Calculated properties

Ac3InS6 (Cmc2_1), (221) face / r2SCAN+rVV10 / surface energy per unit area 0.67 J m⁻²
AgCuCdSiS4 (I-4), (103) face / r²SCAN / surface energy per unit area 0.49 J m⁻²